Calculated properties

| Formula | System | Theory | Remark | Result |
|---|---|---|---|---|
| CF₂ adsorption on fluorinated bixbyite In₂O₃(111), F coverage 10.1 nm⁻² | molecular adsorption, coverage 0.56 nm⁻² | rev-vdW-DF2//r2SCAN+rVV10 | not checked against measurements; electrons probably enter the slab's conduction band, so it's sensitive to the cell and method; a lower structure may have been missed; one of several forms of this termination | electronic adsorption energy ΔE_ads, exothermic negative -2.26 eV |
| Si2H6 adsorbed on Si-terminated TaSi2(10-12) precovered with 11.8 Si per nm² | 1.53 nm² cell | rev-vdW-DF2 | this method missed its lab check on clean surfaces | adsorbate binding energy (negative = attractive) -0.48 eV |
| aniline adsorbed on Si(100)-(2×1), with one Br on each dimer atom | molecular adsorption, coverage 0.85 nm⁻² | r2SCAN+rVV10 | not checked against measurements | electronic adsorption energy ΔE_ads, exothermic negative -0.47 eV |
| MoCl5 adsorbed on bare Cu(100) | coverage 0.99 per nm², intact | r2SCAN+rVV10 | this method missed its lab check | electronic adsorption energy ΔE_ads, exothermic negative -4.44 eV |
| Ru(chd)(CO)3 adsorbed on Al/Ru-terminated RuAl(110) | chd: 1,3-cyclohexadiene | r2SCAN+rVV10//rev-vdW-DF2 | the same calculation in rev-vdW-DF2 missed its lab check; the slab's lower magnetic state isn't used | adsorbate binding energy (negative = attractive) -4.35 eV; formation energy relative to Ru(s), CH₄(g), H₂O(g) and H₂(g) 9.24 eV |
| BF₃ on the unhydroxylated, clean rutile SnO₂(110) slab | molecular adsorption, coverage 0.78 nm⁻² | rev-vdW-DF2//r2SCAN+rVV10 | not checked against measurements; depends on the slab's thickness; at best metastable, as a reacted form is lower in r2SCAN+rVV10 | electronic adsorption energy ΔE_ads, exothermic negative -0.63 eV |
| N₂H₄ on unpassivated GaN(101̄0) | molecular adsorption, coverage 1.01 nm⁻² | ωB97M-V//r2SCAN+rVV10 | not checked against measurements | electronic adsorption energy ΔE_ads, exothermic negative -2.08 eV |
| dicobalt hexacarbonyl tert-butylacetylene adsorbed on Ge(100)-(2×1), with one OH and one H on each dimer, and every OH on the same side of the row | molecular adsorption, coverage 0.78 nm⁻² | ωB97M-V//r2SCAN+rVV10 | not checked against measurements | electronic adsorption energy ΔE_ads, exothermic negative -0.86 eV |
| Al(C₂H₅)₂Cl adsorbed on θ-CuAl₂(101) (Al/Cu-terminated) | - | rev-vdW-DF2 | this method missed its lab check | adsorbate binding energy (negative = attractive) -1.45 eV; formation energy relative to Al(s), CH₄(g), HCl(g) and H₂(g) 0.28 eV |
| AlCl3 adsorbed on Al-terminated Al3Ti(110) precovered with 3.6 N(CH3)2 per nm² | 1.4 nm² cell | optB88-vdW//rev-vdW-DF2 | the same calculation in rev-vdW-DF2 missed its lab check on clean surfaces | adsorbate binding energy (negative = attractive) -1.77 eV; change in E_ads with respect to the pristine surface (positive = less strongly bound) 0.28 eV |
| RuF5 adsorbed on Ru(0001) precovered with 9.8 O per nm² | 1.02 nm² cell | r2SCAN+rVV10//rev-vdW-DF2 | the same calculation in rev-vdW-DF2 missed its lab check on clean surfaces | adsorbate binding energy (negative = attractive) -2.61 eV |
| SiHCl3 adsorbed on Ni/Si-terminated NiSi(111) precovered with 1.9 (Cp) per nm² | 1.54 nm² cell | RPBE//rev-vdW-DF2 | the same calculation in rev-vdW-DF2 missed its lab check on clean surfaces | adsorbate binding energy (negative = attractive) 0.14 eV |